DFT results

At the ωB97M-V//ωB97X-D3(BJ) level, gaseous Te(NHMe)(NEtMe) (name: (ethylmethylamido)(methylamido)tellurium) (remark: the ion is at best metastable) shows a positive-ion energy change on relaxing from the neutral's geometry of -0.84 eV.
At the ωB97M-V//ωB97X-D3(BJ) level, gaseous S(NEt2)2 (name: bis(diethylamido)sulfur) shows a positive-ion energy change on relaxing from the neutral's geometry of -1.15 eV.